rhombohedral GaP (gallium(III) phosphide) (space group R3̄m, No. 166)
functional: PBE0@PBE
theoretical band gap Eg: 2.11 eV
experimental value: GaP (cubic, F-43m): band gap 2.26 eV (300 K)